Computed values

- Cl at the Σ7 (111) twist grain boundary in fcc Cu, one solute atom per 1.16 nm²: r2SCAN (remark: this method missed its lab check) energy change on moving the solute from a substitutional site in bulk Cu to the most stable segregation site -0.61 eV